PtNi3Si4 in Pm, +1.5% biaxial strain in the (001) plane, other dimensions held | GFN1-xTB (tight binding) (remark: doubtful: it relaxed to a cell whose proportions differ from the given one's by over 8%) | energy relative to the unstrained structure: 4.014 meV per atom | average in-plane normal stress (+ tensile, − compressive): 2.613 GPa
CdZnF4 in Cmmm, -2% uniaxial strain along [100] | DFT-PBEsol | energy relative to the unstrained structure: 2.108 meV per atom | uniaxial stress (tension positive): -2.188 GPa
gallium aluminum nitride (Ga3AlN4) in P3m1, trigonal, (10-10) in-plane biaxial strain of -0.5% | GFN1-xTB (tight binding) | energy relative to the unstrained structure: 0.390 meV per atom | average in-plane normal stress (+ tensile, − compressive): -0.996 GPa
HgZnSSe in R3m, +1% biaxial strain in the (0001) plane | DFT-PBEsol | energy relative to the unstrained structure: 1.464 meV per atom | average in-plane normal stress (+ tensile, − compressive): 0.977 GPa
gallium aluminum arsenide (Ga3AlAs4) in Pm, monoclinic, (001) in-plane biaxial strain of +1% | PET-MAD-S 1.6 (machine-learned potential) | energy relative to the unstrained structure: 2.189 meV per atom | average in-plane normal stress (+ tensile, − compressive): 1.513 GPa
SnSiO4 in P2, monoclinic, (001) in-plane biaxial strain of -1% | DFT-PBEsol | energy relative to the unstrained structure: 0.719 meV per atom | average in-plane normal stress (+ tensile, − compressive): -0.469 GPa
Sn3SiO8 in R-3, rhombohedral, (0001) in-plane biaxial strain of -0.5% | DFT-PBEsol | energy relative to the unstrained structure: 0.995 meV per atom | average in-plane normal stress (+ tensile, − compressive): -2.721 GPa
413 MAX phase Ti4AlN3, +2% (0001) biaxial strain, out-of-plane dimension fixed | WC | energy relative to the unstrained structure: 14.22 meV per atom | average in-plane normal stress (+ tensile, − compressive): 9.867 GPa
NbSiC2 in P3m1, +1.5% uniaxial strain along [1-100], other dimensions held | MACE-MPA-0 (machine-learned potential) | energy relative to the unstrained structure: 2.446 meV per atom | uniaxial stress (tension positive): 4.086 GPa
Al4P3Sb in Cm, monoclinic, shear strain of +1.2% between the [010] and [001] directions | DFT-PBEsol | energy relative to the unstrained structure: 0.440 meV per atom | τ: 0.523 GPa
TiSiO4 in P2, monoclinic, shear strain of +4.5% between the [100] and [001] directions | DFT-PBEsol | energy relative to the unstrained structure: 1.985 meV per atom | τ: 0.903 GPa
Co2Ni2GeSi3 in Pm, monoclinic, uniaxial [001] strain of +2%, laterally clamped | GFN1-xTB (tight binding) | energy relative to the unstrained structure: 2.507 meV per atom | uniaxial stress (tension positive): 3.037 GPa